First-principles data

Within SevenNet-0 (machine-learned potential), EuLuV₂Se₈ in I4̄m2 is found to have a formation enthalpy of -0.89 eV atom⁻¹.
Within revPBE+D3(BJ), neutral antisite Se on the S sublattice (SeS) in Zn₃SSe₂ in P3m1 (24-atom cell, from the pure elements) (remark: doubtful: it includes the strain energy of another functional's geometry) is found to have a formation enthalpy of 0.35 eV.
The (112̄0) face of InBAs₂ in R3m (3.8 Å film) was studied in PBEsol, where its ⟨dNN⟩ equals 2.149 angstrom, its extent of the slab's atomic coordinates along the surface normal equals 2.858 angstrom and its closest atom–atom distance equals 1.984 angstrom.
Measurements on WO3 (P21/c) find an electron affinity of 6.4 eV. The (100) surface of tetragonal WO3 in P4/ncc (10.5 Å film) was studied in vdW-DF-cx, where its electron affinity χ equals 6.88 eV.